DFT results

When BrH2Np (space group R-3m) is calculated with r²SCAN+rVV10, the maximum spin moment within an atomic sphere is 3.22 μB.
We ran r²SCAN on Al11FeSr (space group C2/m) and found that its maximum spin moment within an atomic sphere is 1.96 μB.